First-principles data

AlN(0001) with θ(NH2) = 0.75 and θ(NH3) = 0.25 per top-layer Al atom, bis(acetylacetonato)dioxomolybdenum adsorbed, 1.00 nm² cell by transition-state theory on optB88-vdW//r2SCAN+rVV10 (remark: not checked against measurements; crowded by its periodic images; the polar slab has an unscreened field) => Arrhenius activation energy of molecular desorption at 250 °C 1.12 eV, base-10 logarithm of the rate constant for desorption of the intact molecule in s⁻¹ at 150 °C 5.7, base-10 logarithm of the rate constant for desorption of the intact molecule in s⁻¹ at 250 °C 8.3, base-10 logarithm of the rate constant for desorption of the intact molecule in s⁻¹ at 350 °C 10.0, base-10 logarithm of the rate constant for desorption of the intact molecule in s⁻¹ at 450 °C 11.2
HfCl4 adsorbed on Si(111), with one H on each top Si atom, coverage 0.87 per nm², intact by RPA@PBEsol//r2SCAN+rVV10 (remark: not checked against measurements) => binding energy to the surface (negative if bound) -0.30 eV
the reaction Ir(EtCp)(cod)* → Ir(cyclo[CH2CH2CHCHCH2CHCHCH])(EtCp)* + H* on Al/Ir-terminated IrAl(110), cod: 1,5-cyclooctadiene by rev-vdW-DF2 => d(C–H) at the transition state for the bond being cleaved 1.64 Å, ν‡ (magnitude of the imaginary frequency, fixed slab) 645 1/cm, q_ads(TS), net Bader charge 0.03 e, ZPE difference between transition state and initial state -0.10 eV
gaseous Ni(CO)3(py)⁻, doublet, anion of: tricarbonyl(pyridine)nickel by ωB97X-D3(BJ) => highest Hirshfeld spin population on one carbonyl ligand 0.00, Hirshfeld spin population on the pyridine ligand 0.98
neutral complex [ZrCl3(OH)(H2O)2] in water, distorted octahedral, singlet by B3LYP-D4/C-PCM with no outer waters => shortest bonded Zr–Cl distance 2.440 Å, maximum bond length r_max(Zr–Cl) 2.475 Å, r(Zr-OH) 1.907 Å, shortest Zr–OH2 bond length 2.304 Å, longest Zr–OH2 bond length 2.312 Å
Si0.5Ge0.5(100)(2×1) with one F per dimer atom, etch step (*Si)2(*SiF)GeF + F(g) → (*Si)(*SiF)GeF2 + *Si• (F• breaking the Ge-Si back bond, from the Ge side), at a site where one Ge atom starts bonded to F at 1.74, Si at 2.40, Si at 2.41, Si at 2.46 Å, 1.22 nm² cell by HSE06-D3(BJ)//r2SCAN+rVV10 with a ωB97M-V cluster correction (remark: not checked against measurements; its electronic state is in doubt; one random arrangement of the alloy) => energy of reaction, separated reactants to product -2.73 eV
the reaction CH3CH2C(O)CHCHCHCH* + O* → CH3CH2C(O)CHCHCHC* + OH* on Ru(0001) by harmonic transition-state theory on r2SCAN+rVV10//rev-vdW-DF2 (remark: the same calculation in rev-vdW-DF2 missed its lab check on barriers) => 200 °C forward rate constant per site at unit coverages, log10(k/s⁻¹) -3.2, 300 °C forward rate constant per site at unit coverages, log10(k/s⁻¹) -0.4, 400 °C forward rate constant per site at unit coverages, log10(k/s⁻¹) 1.7, log10 of the reverse rate coefficient in s⁻¹ per surface site at 300 °C, for unit coverages of the reacting species 3.1
a free-standing (100) film of 6 cation layers cut from brookite (Pbca) TiO2, indexed on a 9.2 × 5.4 × 5.1 Å cell, with 1 NH3 taken up on each face per 28 Å² cell by PBEsol on r2SCAN+rVV10 geometries (remark: not checked against measurements; these methods wrongly put other TiO2 phases below rutile) => energy relative to bulk rutile (P42/mnm) and isolated NH3 at 0 K 25.3 meV per cation, total energy of the uncleaved crystal relative to that of bulk rutile (space group P42/mnm) -41.9 meV per cation
(001)-oriented polar orthorhombic Hf0.5Zr0.5O2 (space group Pca2_1) between short-circuited zirconium-terminated ZrB2(0001) electrodes, 8 cation planes thick, ordered alloy, AlB2-type ZrB2 strained to fit the film, abrupt single-domain model, polarization counted from cubic fluorite, at the interface that the polarization points away from by r2SCAN+rVV10 (remark: not checked against measurements; the film became distorted at an interface) => number of film–electrode Zr–Zr contacts per unit area 12.6 per nm², minimum Zr–Zr contact distance across the film/electrode interface 3.12 Å, average Zr(film)–Zr(electrode) contact distance 3.59 Å
amorphous Ga-Zn oxide (Ga:Zn = 1:5), Zn atom (bonded to 4 O; 3.81 Å from the defect) at interstitial H (charge -1; as a hydroxyl; nearest metals Zn at 2.5 Å, Zn at 2.6 Å, Zn at 2.7 Å, Zn at 3.0 Å and Zn at 3.0 Å) by LAK on r2SCAN geometries (remark: such values missed their lab check; a learned potential made the glass; it may ionize in a larger cell; metals trap two of the electrons, and in HSE06 such forms are almost never as stable as charge +1) => nuclear quadrupole coupling constant C_Q of ⁶⁷Zn -9.8 MHz
gas-phase dissociative attachment (e + YCl3(PH3) → PH3 + YCl3⁻) by ωB97M-V//ωB97X-D3(BJ) (remark: not checked against measurements) => thermochemical reaction threshold ΔE(0 K) -0.64 eV
a-In-Ga-O with an In:Ga atomic ratio of 3:1 by TASK (remark: a learned potential made the glass; not checked against measurements) => average conduction-band electron effective mass 0.259 m₀
gas-phase reaction RhCp(chd) + NH3 → Rh(NH2)(chd) + CpH, chd: 1,3-cyclohexadiene by CCSD(T)//ωB97M-V (remark: not checked against measurements; the saddle lies below the separated products; the barrier from the reactants' complex may be much higher) => single-step enthalpy of the transition state relative to separated reactants at 298 K 169.2 kJ/mol
isolated neutral Sc–Zr atom pair, lowest electronic state found, positive if the Zr end is positive by scalar-relativistic r2SCAN => μ at 0.6 Å separation 2.37 D, μ at 0.7 Å separation 2.51 D, μ at 0.8 Å separation 2.28 D, μ at 0.9 Å separation 1.15 D, μ at 1 Å separation 0.23 D, μ at 1.1 Å separation 0.43 D
RuHfSi (space group P-62m, #189), r2SCAN structure by r2SCAN with spin–orbit coupling + Boltzmann transport with a constant relaxation time (remark: the same calculation in r2SCAN missed its lab check on Hall coefficients for a constant mean free path; so anisotropic that a polycrystal's value can lie far from the mean) => low-field ordinary Hall constant at 295 K for a field applied along the a direction (positive if hole-like) -0.481 ×10⁻¹⁰ m³/C, low-field ordinary Hall coefficient R_H at 295 K for B ∥ c -9.38 ×10⁻¹⁰ m³/C, directionally averaged low-field Hall coefficient R_0 at T = 295 K -3.45 ×10⁻¹⁰ m³/C
gaseous SnCl3(NHtBu), name: (tert-butylamido)trichlorotin by ωB97X-D3(BJ) => E_ZPE 3.888 eV
missing N atom near the interface of a Si4O5N2 film on Si(001), 0.1 Å into the amorphous Si4O5N2 from interface 2, at a site bonded to 3 Si, Fermi level at the VBM of Si, against N2 molecules by r²SCAN (remark: one site in one model; includes a wider rearrangement of the stack; not checked against measurements) => E_form(q = -1) 3.80 eV
solid Al(C7H13N2)(Me)2 (C7H13N2 has SMILES CN=C(C)C=C(C)[N-]C), molecular crystal, space group Pmmn, 2 formula units per primitive cell by PBE0-D4//rev-vdW-DF2 (remark: the same calculation in rev-vdW-DF2 missed its lab check on differences between like compounds) => ΔE_sub (static, no vibrations) 92.6 kJ/mol, heat of sublimation at 298 K 87.5 kJ/mol, D4 dispersion correction to the static sublimation energy 91.1 kJ/mol
β-Si3N4(0001) with 6.0 NH2 and 6.0 NH per nm², etch step (*N)2SiF2 + H2(g) → (*N)SiHF2 + *NH (H2 breaking the Si-N back bond; once the site has reacted with 1 HF; the site also has a dative bond to *NH2), 1.50 nm² cell by HSE06-D3(BJ)//r2SCAN+rVV10 (remark: r2SCAN+rVV10 missed its lab check on barriers) => E_a from the adsorbed state 1.70 eV, E_TS − E_separated reactants 1.60 eV
amorphous phase of In-Ga-Zn-O with 1:3:2 cation stoichiometry, Ga atom (neighbours O at 1.89, 1.97, 1.97 and 2.06 Å; H at 1.64 Å; nearest metal Ga at 3.02 Å; 1.64 Å from the defect) at interstitial H (charge -1; as H on metal; nearest metals Ga at 1.6 Å, Zn at 1.8 Å, Ga at 3.0 Å, Ga at 3.3 Å and Zn at 3.4 Å) by LAK on r2SCAN geometries (remark: such values missed their lab check; a learned potential made the glass; usually not the lowest form at this charge; the sign means little, as η is near 1) => ⁷¹Ga QCC (C_Q) -15.4 MHz, η_Q 0.90
InGaZnO4 in the amorphous phase, O atom (bonded to 1 In and 2 Ga; 3.97 Å from the defect) at an O vacancy holding one H (charge -1; as H on metal; the missing O was bonded to 3 In and 1 Zn; nearest metals Zn at 1.7 Å, In at 2.0 Å, In at 2.3 Å, In at 2.3 Å and Zn at 3.0 Å) by r²SCAN (remark: not checked against measurements; a learned potential made the glass; it may ionize in a larger cell; metals trap two of the electrons, and in HSE06 such forms are almost never as stable as charge +1; without the cell's charged background, about 0.2 eV higher per unit of positive charge; with the core hole its sign may differ) => O 1s BE shift (initial state only) vs. mean O BE of the defect-free film -0.01 eV, initial-state O 1s core-level shift (CLS) from the same atom's binding energy in the pristine structure 0.06 eV
the aqueous cleavage of the Si-N bond of Si(OH)3-NHCH3 (a cluster model of SiCN) by HF with H3O⁺, 3 further explicit waters, etchant at 1 mol/L, its parts already together, associative path by PBE0-D3(BJ)/SMD//B3LYP-D4 (remark: this method missed its lab check) => G_rel of the reactant complex (RC) at 25 °C, with the infinitely separated reactants set to zero -38.4 kJ/mol, Gibbs free energy of the first transition state (Si-F bond formation and H transfer) relative to the separated reactants at 25 °C -15.5 kJ/mol, Gibbs free energy change for forming the intermediate adduct from the separated reactants at 25 °C -67.6 kJ/mol, ΔG‡ of the second TS (Si–N scission with H transfer, 25 °C) measured from the separated reactants -29.1 kJ/mol, ΔG(separated reactants → product complex) at 25 °C -120.9 kJ/mol
slab model of the monoclinic ZrO2 (001) surface (P21/c, free-standing, 4 cation layers), with 2 H2O taken up on each face per 27 Å² cell by HSE06 on r2SCAN+rVV10 geometries (remark: this method missed its lab check; sensitive to the arrangement of H; the k-mesh can miss a band edge) => depth of the bulk valence band maximum below the average of the two surface vacuum levels 7.10 eV
4H-SiC (space group P63mc, #186), Si_{C}–H_{i} pair, 4H polytype, charge 0, spin 1/2, on the hexagonal site of C, about Cs symmetry, nucleus: C with 4 Si at 1.87 to 1.90 Å, 4.78 Å from the atom with the most spin by HSE (remark: this charge is never the stable one) => A_iso(¹³C) 19.1 MHz, anisotropic ¹³C HFC A_aniso (A∥ = A_iso + 2A_aniso) 2.98 MHz, ∫(ρ↑ − ρ↓) dV over the atom's Voronoi cell 0.032 electrons, local s-channel spin population (PAW-sphere projection) 0.003 electrons, l = 1 component of the spin population in the atom's PAW sphere 0.014 electrons